Computed values

Q: What does transition-state theory on rev-vdW-DF2//r2SCAN+rVV10 give for the reaction [C6H6N]* + MoO2Cl2 → Cl* + [C6H6N]MoO2Cl at a full inhibitor layer of aniline (bound by aniline + OH* → C6H6N* + H2O; 4.3 per nm²), less one molecule per cell, on amorphous InGaZnO4 with 6.9 OH per nm² (1.16 nm² cell, gas at 10 Pa) (remark: not checked against measurements; an unconfirmed saddle; in the adsorbed product the ligand only bridges to the surface; one patch of a glass that a learned potential made; the slab has a lower form; with estimated vibrations)?
A: The log10 of the net turnover frequency in s⁻¹ at 250 °C, neglecting competing reactions is -3.1, the log10 of the net turnover frequency in s⁻¹ at 400 °C, neglecting competing reactions is -1.6 and the log10 of the net turnover frequency in s⁻¹ at 550 °C, neglecting competing reactions is -1.1.

Q: What does DFT-r2SCAN give for the WC(0001) twin GB (WC prototype)?
A: The maximum interstitial hole radius (hole center to nearest nucleus) is 1.83 angstrom.

Q: What does rev-vdW-DF2 give for *Al(N(CH₃)₂)(acac) → *Al(acac) + *N(CH₃)₂ over Al₃Sc(111) (Al/Sc termination, acac = acetylacetonate) (acac: acetylacetonate)?
A: The d(Al–N) at the transition state for the bond being cleaved is 2.99 angstrom, the rigid-slab imaginary frequency at the first-order saddle point, given as a positive number is 80 1/cm, the transition-state net Bader charge of the adsorbate is -1.17 e and the zero-point energy correction to the forward activation energy is -0.06 eV.

Task: estimate the r2SCAN-D4/SMD//B3LYP-D4 result for the Si–N scission reaction between F⁻ and a water-solvated silicon nitride cluster (Si(OH)₃-NH₂) (associative attack at 1 molar etchant, with 2 more water molecules included explicitly) (remark: this method missed its lab check).
Answer: free energy of the Si–N bond-breaking transition state TS4 relative to the isolated reactants at 25 °C 3.2 kJ mol⁻¹ and ΔG of the product complex vs. separated reactants (25 °C) -30.4 kJ mol⁻¹

Task: estimate the r2SCAN + Boltzmann transport with a constant mean free path result for Lu2Ir3Si5 [Ibam] (r2SCAN structure, axes c < a < b) (remark: this method missed its lab check; the bands' parts of the mean Hall coefficient nearly cancel, so unequal scattering could change even its sign).
Answer: low-field ordinary Hall constant at 295 K for a field applied along the a direction (positive if hole-like) 8.32 ×10⁻¹⁰ m³/C, low-field Hall coefficient R_0 for H ∥ b at T = 295 K 0.042 ×10⁻¹⁰ m³/C, ordinary part of the weak-field Hall coefficient at 295 K for H//c (R_H < 0 if electron-like) 3.72 ×10⁻¹⁰ m³/C and low-field ordinary Hall constant at 295 K, averaged over field directions (positive if hole-like) 4.03 ×10⁻¹⁰ m³/C

Task: estimate the DFT-PBEsol result for randomly placed Si atoms on Zr sites in cubic zirconium(III) nitride (ZrN) [Fm3̄m] (Zr-site fraction 6%, overall site fraction 2.9/100).
Answer: closest Si···Si contact 2.85 angstrom, minimum Si–Zr nearest-neighbor distance 2.97 angstrom, minimum Si–N nearest-neighbor distance 1.80 angstrom, closest Zr···Zr contact 3.14 angstrom, minimum Zr–N nearest-neighbor distance 2.21 angstrom and closest N···N contact 2.77 angstrom

Q: What does PBEsol ΔSCF on r2SCAN+rVV10 geometries give for an O atom (in C6H5CoO; bonded to C) of the adsorbed product of the step CoCp(CO)2 → Co(C5H5)(CO)* + CO* on pristine Ir(111) (adsorption density 0.98 nm⁻²) (remark: not checked against measurements; the product may have lower forms)?
A: The core-level O 1s binding-energy shift (relative to O bonded to C in gaseous CoCp(CO)2, after adding the adsorbate-free surface's work function) is -2.44 eV.

Task: estimate the r2SCAN + spin-orbit coupling result for monoclinic strontium triarsenide (SrAs₃) [C2/m] (r²SCAN geometry, cell setting with c < b < a) (remark: without dispersion, so weakly bound layers or chains may lie too far apart; its Fermi surface is small, so slight doping could change this greatly).
Answer: ⟨v_F⟩ 3.43 ×10⁵ m/s

Task: estimate the optB88-vdW//rev-vdW-DF2 result for a layer of adsorbed CH₃O on silicon-terminated NiSi₂ (111) (lateral cell area: 1.15 nm²) (remark: not checked against measurements; the surface itself rearranges; at best metastable in rev-vdW-DF2; may be far too high, as forms that rebuild the surface were set aside).
Answer: ΔE_f per adsorbate at θ = 12.2 nm⁻² (ref. CH₄(g), H₂O(g), H₂(g)) 0.62 eV

Q: What does binary-encounter-Bethe (BEB) theory on Hartree-Fock orbitals with an ωB97M-V threshold give for gaseous TeO(OH)2 (name: dihydroxooxotellurium) (remark: not checked against measurements)?
A: The total electron impact ionisation cross-section at 100 eV is 8.49 Å², the total electron impact ionisation cross-section at 200 eV is 7.15 Å², the total electron impact ionisation cross-section at 500 eV is 4.40 Å² and the total electron impact ionisation cross-section at 1000 eV is 2.72 Å².

Q: What does HSE06 on r2SCAN geometries give for an O atom (neighbours Zn at 1.89 Å (which has 4 O), Zn at 1.92 Å (4 O), Zn at 1.95 Å (4 O); 2.45 Å from the defect) at an O vacancy (charge +1; the missing O was bonded to 2 Ga and 2 Zn; nearest metals Ga at 1.7 Å, Zn at 2.4 Å, Zn at 2.7 Å, Ga at 2.9 Å and Zn at 3.3 Å) in amorphous Ga-Zn-O with Ga:Zn = 1:2 (remark: a learned potential made the glass; it may ionize in a larger cell; this form is never the stable one in HSE06)?
A: The N_s↑ − N_s↓ in the atom's PAW sphere is 0.005 electrons and the l = 1 projected spin population in the atom's PAW augmentation sphere is 0.044 electrons.

Q: What does r2SCAN-D4/SMD//B3LYP-D4 give for the aqueous cleavage of the Ge-Si bond of GeH(GeH3)2-SiH3 (a cluster model of SiGe) by OH⁻ (3 further explicit waters, etchant at 1 mol/L, direct path with no adduct) (remark: this method missed its lab check; ωB97M-V's barriers for Ge and SiGe are far above those from measured etch rates)?
A: The activation free energy at 25 °C (largest rise from the reactants or any earlier minimum) is 126.0 kJ mol⁻¹ and the log₁₀(k_TST/s⁻¹) per bond (25 °C, [etchant] = 1 M) is -9.3.

Q: What does DFT-HSE06 give for wurtzite AlN co-doped with Be (12.5% of cation sites) and Zr (12.5% of cation sites) (no applied stress, one SQS realization with cell contents Al₃₆Be₆Zr₆N₄₈, uniformly poled (one domain)) (remark: not checked against measurements; linear only in small strains; functionals disagree widely)?
A: The piezoelectric constant e33 is 1.50 C m⁻².

Task: estimate the r2SCAN-D4//ωB97X-D3(BJ) result for the reactant complex of the gas-phase reaction Ru(chd)(CO)2 + Si(OH)3(Si(OH)3) → Ru(Si(OH)3)2(chd)(CO)2 (singlet; second reactant: a molecular model of an oxygen vacancy, which is an Si-Si bond; surface modeled: silica; chd: 1,3-cyclohexadiene) (remark: not checked against measurements).
Answer: 298 K enthalpy referenced to the isolated reactants -76.9 kJ mol⁻¹

Q: What does rev-vdW-DF2//r2SCAN+rVV10 give for the reaction O-H* + SiMe3(OEt) → O-SiMe3* + EtOH (first ligand exchange) on α-Al₂O₃(0001), hydroxylated, 15.3 bridging OH groups/nm² (lateral cell area of 1.37 nm²) (remark: not checked against measurements)?
A: The ΔE_ads before reaction (negative if bound) is -0.74 eV, the energy of reaction between isolated reactants and isolated products is 1.51 eV, the reaction energy for the lowest-energy site found, between separated reactants and separated products is 0.03 eV, the reaction energy ΔE, separated reactants → adsorbed products (before desorption) is 0.80 eV and the E_des of the gaseous product is 0.71 eV.

Task: estimate the a collision-limit estimate on ωB97M-V//PBE0-D3(BJ) with Lindemann falloff result for the gas-phase reaction Rh(Me-amd)(CO)2 → Rh(Me-amd)(CO) + CO (Me-amd: N,N'-dimethylacetamidinate) (remark: not checked against measurements).
Answer: log10(k_max / s⁻¹) at 300 °C in 100 Pa N₂, with k_max an upper bound on the rate constant 0.1

Task: estimate the r2SCAN+rVV10//rev-vdW-DF2 result for RhSi [Pnma].
Answer: harmonic formation enthalpy at 298 K -0.850 eV atom⁻¹

Task: estimate the HSEsol result for interstitial Fe in wurtzite GaN [P63mc] (in its lowest form at each charge) (remark: not checked against measurements).
Answer: relaxation volume ΔV_rel of the +1 charge state, Fermi energy at the valence band edge 10.9 Å³, relaxation volume for q = +1, E_F at the CBM 16.8 Å³, strain derivative of the defect formation energy, dE_f/dε, for biaxial tension in the (001) plane, q = +1, E_F at the VBM -282 meV/% and strain derivative of the defect formation energy under uniaxial tension along [100], charge state +1, Fermi level at the VBM -94 meV/%

Task: estimate the B2GP-PLYP-D3(BJ)//ωB97X-D3(BJ) result for the gas-phase dissociative electron attachment e⁻ + PH2Me → PHMe + H⁻ (remark: not checked against measurements).
Answer: thermodynamic threshold (T = 0 K) 2.82 eV

Q: What does ωB97M-V//r2SCAN+rVV10 give for the reaction N-H* + SiMe3Cl → N-SiMe3* + HCl (SiMe3Cl = chlorotrimethylsilane) on amorphous Si3N4 with 4.3 NH2 and 4.3 NH per nm² (1.16 nm² cell) (remark: r2SCAN+rVV10 missed its lab check on barriers; its edge-sharing tetrahedra may be unusually reactive; one patch of a glass that a learned potential made; the slab has a lower form)?
A: The surface reaction barrier starting from the adsorbed state is 1.06 eV and the transition-state level, with the zero of energy at the separated reactants is 0.45 eV.

Task: estimate the rev-vdW-DF2//r2SCAN+rVV10 result for ZnEt2 adsorbed on bare rutile TiO2(110) (not dissociated, surface concentration 0.87E14 cm-2) (remark: not checked against measurements; depends on the slab's thickness; at best metastable, as a reacted form is lower in r2SCAN+rVV10).
Answer: ΔE_ads (negative means binding) -0.76 eV

Task: estimate the rev-vdW-DF2 result for SiMe3(OMe) adsorbed on Mo(110), with half a layer of O in threefold hollows (2×1) (coverage 0.89 per nm², reacted: split into SiC3H9 (on O) and CH3O (on Mo), 1 Si-O bond opened) (remark: not checked against measurements; other products may be lower).
Answer: reactive adsorption energy from the gas (negative if exothermic) -1.72 eV

Task: estimate the r2SCAN-D4//ωB97X-D3(BJ) result for the gas-phase abstraction ZrF4 + H → ZrF3 + HF (remark: the same calculation in ωB97M-V missed its lab check on transition metals' reaction enthalpies).
Answer: H(products) − H(reactants) at 298 K 96.1 kJ mol⁻¹

Task: estimate the DFT-HSE06 result for hexagonal YNi₃Ga₂ [P6/mmm] (r2SCAN-relaxed structure).
Answer: Sharvin conductance per unit area through the (0001) plane 0.833 ×10¹⁵ S/m², Sharvin conductance per unit area through the (101̄0) plane 0.263 ×10¹⁵ S/m², Sharvin conductance per unit area through the (112̄0) plane 0.258 ×10¹⁵ S/m² and Sharvin conductance per unit area through the (101̄1) plane 0.753 ×10¹⁵ S/m²

Task: estimate the r2SCAN with HSE06 band edges result for a Zn-for-Mg substitution in magnesium monoxide (MgO).
Answer: upper limit of the stable charge-state range 1 e and minimum stable charge q_min 0.00 e

Task: estimate the r2SCAN+rVV10 result for the reaction GeH2(g) + H* → GeH3* (insertion in a surface bond) at a surface Si atom on (111)-oriented Si surface capped with H atoms (lateral cell size 1.15 nm²) (remark: its k-points omit Γ, so the gap may be too wide).
Answer: energy of the slab's highest occupied state with respect to vacuum prior to reaction -5.00 eV and slab LUMO energy relative to vacuum before the reaction step -3.74 eV

Task: estimate the r2SCAN+rVV10//rev-vdW-DF2 result for the reaction TiH(NH2)Cl* → TiH(NH2)* + Cl* on N/Ti-terminated TiN(100) (remark: the same calculation in rev-vdW-DF2 missed its lab check).
Answer: forward barrier E_a,fwd, referenced to the adsorbed reactant 1.23 eV

Task: estimate the harmonic transition-state theory on optB88-vdW//rev-vdW-DF2 result for the reaction CHNCHC* → CCHNC* + H* on Co/Si-terminated CoSi(100) (remark: the same calculation in rev-vdW-DF2 missed its lab check on barriers).
Answer: 200 °C forward rate constant, log10(k/s⁻¹) 4.2, 300 °C forward rate constant, log10(k/s⁻¹) 5.9, 400 °C forward rate constant, log10(k/s⁻¹) 7.1 and log10(k_rev/s⁻¹) at 300 °C, per site at unit coverages 8.5

Q: What does HSE06 on r2SCAN geometries give for a Zn atom (neighbours O at 1.94, 1.98, 2.10, 2.10 and 2.36 Å; nearest metal Ga at 2.81 Å; 7.09 Å from the defect) at an O vacancy holding one H (charge 0; as H on metal; the missing O was bonded to 3 Ga; nearest metals Ga at 1.7 Å, Ga at 1.8 Å, Ga at 2.4 Å, Ga at 3.4 Å and Ga at 3.7 Å) in amorphous Ga-Zn-O with Ga:Zn = 5:1 (remark: a learned potential made the glass; this form is never the stable one in HSE06)?
A: The N_s↑ − N_s↓ in the atom's PAW sphere is 0.002 electrons, the l = 1 projected spin population in the atom's PAW augmentation sphere is 0.002 electrons and the spin-up minus spin-down d occupation in the atom's PAW sphere is 0.002 electrons.

Task: estimate the B3LYP-D4/C-PCM result for the sixth transition state in the aqueous cleavage of the Si-N bond of Si(NH2)3-N(SiH3)2 (a cluster model of silicon nitride) by water (helped by HF) (3 further explicit waters, etchant at 1 mol/L, associative path; at this point: 2 H transfers).
Answer: r(Si–N_leaving) 2.041 angstrom and magnitude of the imaginary vibrational frequency 992 1/cm

Q: What does PBE0-D3(BJ) give for the gas-phase reaction TiCp2Br2 → TiCp2Br + Br?
A: The bond dissociation enthalpy (BDE) at 298 K is 237.5 kJ mol⁻¹ and the entropy of reaction at 298 K and 1 bar is 149 J/(mol K).

Q: What does transition-state theory on r2SCAN+rVV10 give for RuO4 adsorbed on a full inhibitor layer of trimethoxy(phenyl)silane (bound by SiPh(OMe)3 + H* → SiC8H11O2* + CH4O; 2.1 per nm²) on a-SiO₂ (4.1 OH/nm²) (slab cell with a surface area of 1.45 nm²) (remark: not checked against measurements; one patch of a glass that a learned potential made; the slab has a lower form; with estimated vibrations)?
A: The Arrhenius parameter E_a of molecular desorption at 250 °C is 0.42 eV, the log10(A_des / s⁻¹) for molecular desorption at 250 °C is 15.4, the base-10 logarithm of the rate constant for desorption of the intact molecule in s⁻¹ at 150 °C is 10.4, the base-10 logarithm of the rate constant for desorption of the intact molecule in s⁻¹ at 250 °C is 11.4 and the base-10 logarithm of the rate constant for desorption of the intact molecule in s⁻¹ at 350 °C is 12.0.